At the DFT-LDA level, the (010) surface of Ba2IrPdIn4 (Amm2) (6.8 Å film) (remark: doubtful: it includes the strain energy of another functional's geometry) shows a surface formation energy of 1.05 J/m2.
According to r2SCAN meta-GGA, the (110) face of cubic MgRh2Si (Fm-3m, cubic) (10.5-Å-thick slab) has a surface formation energy of 1.45 J/m2.